Calculations on an O atom (neighbours Ga at 1.83 Å (which has 4 O), Ga at 1.88 Å (4 O), Zn at 2.07 Å (5 O); 3.77 Å from the defect) at an O vacancy (charge 0; the missing O was bonded to 1 In, 2 Ga and 1 Zn; nearest metals Zn at 1.5 Å, Ga at 1.7 Å, Ga at 2.3 Å, In at 2.4 Å and Ga at 3.7 Å) in low-density amorphous InGaZnO₄ (5.53 g/cm³) with r²SCAN with half a core hole (remark: such values missed their lab check; a learned potential made the glass) yield an O K-edge onset energy relative to that of the same atom in the defect-free cell of -0.48 eV and an O K-edge XANES centroid shift (same atom, with defect minus without) of 0.07 eV.